## baddeleyite-type HfO2, Bi atom occupying a Hf lattice site (Bi_{Hf}), spin-1/2 center with charge 0 and roughly C1 symmetry
r2SCAN on HSE06 geometries results
remark: this charge is never the stable one
summed spin population Σρ(Bi): 0.23 electrons
summed spin population Σρ(Hf): 0.02 electrons
summed spin population Σρ(O): 0.75 electrons

## cubic Y2O3 in Ia-3, Bi on Y's site, charge +1, spin 1/2, on the Y site with 6 O at a mean 2.28 Å, about S6 symmetry
r2SCAN on HSE06 geometries results
remark: this charge is never the stable one
summed spin population Σρ(Bi): 0.18 electrons
summed spin population Σρ(O): 0.80 electrons
summed spin population Σρ(Y): 0.03 electrons

## beta-Si3N4 in P63/m, Bi on Si's site, charge -2, spin 1/2, about Cs symmetry
DD-PBE0 on HSE06 geometries results
summed spin population Σρ(Bi): 0.49 electrons
summed spin population Σρ(N): 0.42 electrons
summed spin population Σρ(Si): 0.09 electrons

## diamond-cubic Ge, Bi–vacancy pair (E center) (Bi_{Ge}–V_{Ge}), S = 1/2 center of roughly Cs symmetry in charge state 0, lattice constants from experiment
DD-PBE0 on HSE06 geometries results
remark: probably depends on the cell's size; sensitive to the k-mesh
summed spin population Σρ(Bi): 0.00 electrons
summed spin population Σρ(Ge): 1.00 electrons